Zr₄Ta₃C₃N₅ in No. 8; r2SCAN; E_form -1.35 eV/atom
KNi₂As₂ in No. 139; r2SCAN; E_form -0.44 eV/atom
Ba₃Al₈ in No. 139; PBE; E_form -0.25 eV/atom
Sc₂Sb in No. 129; PBE; E_form -0.79 eV/atom
LiGaI2 in I41/amd; r²SCAN+rVV10; E_form -0.80 eV/atom
PrMgGa in No. 189; r2SCAN; E_form -0.56 eV/atom
ThMnGe in No. 129; PBE; E_form -0.44 eV/atom
YThN₂ in No. 166; r2SCAN; E_form -1.82 eV/atom
NbO2Cl in P21/m; r²SCAN+D4; E_form -2.52 eV/atom
ScFe4Al8 in I4/mmm; r2SCAN; E_form -0.37 eV/atom
KPd₂AlBi in No. 139; r²SCAN+rVV10; E_form -0.59 eV/atom
ThRuGa₂ in No. 63; r2SCAN; E_form -0.60 eV/atom
NbRh₄ in No. 87; PBE; E_form -0.33 eV/atom
Pt₂Ga₂Ge in No. 194; r2SCAN; E_form -0.56 eV/atom
Ba2ZnUO6 in Fm-3m; r²SCAN+rVV10; E_form -3.08 eV/atom
potassium aluminium tetrafluoride in No. 127; r2SCAN; E_form -3.65 eV/atom
NbS2 in R3m; PBE; E_form -1.06 eV/atom [experiment: NbS2 (phase not stated): formation enthalpy -356 kJ/mol (298.15 K)]
NdIrSi in No. 109; r2SCAN; E_form -1.03 eV/atom
Ba₃Pd₈ in No. 160; BEEF-vdW; E_form -0.52 eV/atom
Ac₂OsSiAs in No. 129; r2SCAN; E_form -1.04 eV/atom
alpha-pentatantalum trisilicide in No. 140; r2SCAN; E_form -0.62 eV/atom [experiment: formation enthalpy -335 kJ/mol (298 K)]
Ir₃GaB₂ in No. 119; r2SCAN; E_form -0.24 eV/atom
BaRh₄Al₂As₂ in No. 139; r2SCAN; E_form -0.99 eV/atom
Ca₃Y₂O₆ in No. 12; r2SCAN; E_form -3.42 eV/atom
Cu3Au-type La3In in Pm-3m; PBEsol; E_form -0.33 eV/atom
HfGeS in No. 129; r²SCAN+rVV10; E_form -1.23 eV/atom
chalcopyrite BeSiAs2 in I-42d; r2SCAN; E_form -0.30 eV/atom
ThBeP₂ in No. 122; r²SCAN+rVV10; E_form -0.87 eV/atom
EuPdCd in No. 62; r2SCAN; E_form -0.65 eV/atom
RaSrNi₂Si₂ in No. 20; r2SCAN; E_form -0.47 eV/atom
Pb₂MnO₆ in No. 149; r²SCAN+U; E_form -1.23 eV/atom
CaSmSi2 in Pmmn; r2SCAN; E_form -0.74 eV/atom